- Gd₅Ru₂ (C2/c, No. 15): r2SCAN elastic stiffness C46 -2.0 GPa
- Zr₇Te (Fm3̄m, No. 225): r2SCAN elastic stiffness C11 119 GPa, elastic stiffness C12 84.3 GPa, elastic stiffness C44 57.5 GPa
- TiMn2Al5 (I4/mmm): r2SCAN elastic stiffness C11 221 GPa, elastic stiffness C12 57.0 GPa, elastic stiffness C13 60.9 GPa, elastic stiffness C33 210 GPa, elastic stiffness C44 107 GPa, elastic stiffness C66 110 GPa
- BiTiNbO₆ (P1, No. 1): r2SCAN elastic stiffness C11 186 GPa, elastic stiffness C12 78.3 GPa, elastic stiffness C13 102 GPa, elastic stiffness C22 170 GPa, elastic stiffness C23 71.9 GPa, elastic stiffness C33 224 GPa